| formula | space group | system | theory | result |
|---|---|---|---|---|
| ZrTiVMn3 | P63mc, No. 186 | (10-10) surface, without spin polarization | DFT (PBEsol) | surface energy 2.83 J m-2 |
| MgTi4Fe2 | I4/mmm, No. 139 | - | DFT (r2SCAN) | calculated density 4.88 g/cm3; energy relative to competing phases 204 meV per atom; cohesion energy 4.18 eV atom⁻¹; Fermi-level density of states 0.91 per eV per atom |
| SrPtAs2O5 | Pnma | - | DFT (r2SCAN) | V/N 16.8 Å3/atom |
| ordered Cd0.2Zn0.8Te | P21, No. 4 | - | hybrid DFT (HSE06) | calculated direct band gap 2.08 eV |
| TiW2O7 | Pc, No. 7 | - | r2SCAN+U+rVV10 | E_form -2.44 eV atom⁻¹ |
| Gd3Y13O23 | P1, No. 1 | (-311) surface | DFT (r2SCAN) | surface energy 1.01 J m-2 |
| TaOs3 | Pm-3m, No. 221 | - | DFT (r2SCAN) | bulk elastic modulus 358 GPa |
| TiNiSi | P-62m, No. 189 | (10-10) surface | DFT (r2SCAN) | surface energy 2.51 J m-2 |